Calculated properties

crystal, case, theory, remark, result
a-InZnO (In:Zn = 1:1), "O atom (neighbours Zn at 1.89 Å (which has 3 O), Zn at 1.98 Å (4 O), In at 2.11 Å (6 O); 3.25 Å from the defect) at an O vacancy (charge +1; the missing O was bonded to 1 In and 3 Zn; nearest metals In at 1.7 Å, Zn at 2.2 Å, Zn at 2.4 Å, Zn at 2.9 Å and Zn at 3.3 Å)", r2SCAN, a learned potential made the glass; it may ionize in a larger cell; this form is never the stable one in HSE06, spin-up minus spin-down s-electron count in the atomic PAW sphere 0.004 electrons; p-orbital spin population in the atom's PAW sphere 0.054 electrons
amorphous Ga-Zn oxide (Ga:Zn = 5:1), "Ga atom (neighbours O at 1.84, 1.84, 1.86 and 1.88 Å; nearest metal Ga at 3.01 Å; 4.28 Å from the defect) at interstitial H (charge 0; as H on metal; nearest metals Zn at 1.8 Å, Zn at 2.3 Å, Ga at 2.5 Å, Ga at 2.9 Å and Ga at 3.1 Å)", LAK on r2SCAN geometries, a learned potential made the glass; this form is never the stable one in HSE06, spin-up minus spin-down s-electron count in the atomic PAW sphere 0.002 electrons; p-orbital spin population in the atom's PAW sphere 0.004 electrons; nd↑ − nd↓ in the atom's PAW sphere 0.001 electrons
amorphous InGaZnO_x (In/Ga/Zn molar ratio 1/1/4), "O atom (neighbours Ga at 1.80 Å (which has 4 O), Zn at 1.88 Å (4 O), Zn at 1.96 Å (4 O); 2.3 Å from the defect) at interstitial H (charge 0; as H on metal; nearest metals Zn at 1.8 Å, Zn at 2.1 Å, Ga at 2.4 Å, Zn at 2.4 Å and Zn at 2.9 Å)", HSE06 on r2SCAN geometries, a learned potential made the glass; this form is never the stable one in HSE06, spin-up minus spin-down s-electron count in the atomic PAW sphere 0.008 electrons; p-orbital spin population in the atom's PAW sphere 0.099 electrons
a-InGaO (In:Ga = 1:2), "Ga atom (neighbours O at 1.83, 1.91, 1.99, 2.02 and 2.11 Å; nearest metal Ga at 2.98 Å; 2.09 Å from the defect) at an O vacancy (charge +1; the missing O was bonded to 1 In and 3 Ga; nearest metals In at 2.0 Å, Ga at 2.1 Å, Ga at 2.2 Å, Ga at 2.4 Å and Ga at 3.1 Å)", LAK on r2SCAN geometries, a learned potential made the glass; this form is never the stable one in HSE06, spin-up minus spin-down s-electron count in the atomic PAW sphere 0.009 electrons; p-orbital spin population in the atom's PAW sphere 0.007 electrons; nd↑ − nd↓ in the atom's PAW sphere 0.002 electrons